DFT results

orthorhombic HfZr3Si4 (No. 47) (at the lattice parameters of HfTi3Si4) was studied in r²SCAN, where its DOS within ~0.2 eV of E_F equals 0.358 states/eV per atom.